DFT results

[HSE06 hybrid DFT] (11-20)-oriented SrHOCl surface (P63mc), 10.3 Å thick film: computed minimum direct band gap = 5.762 eV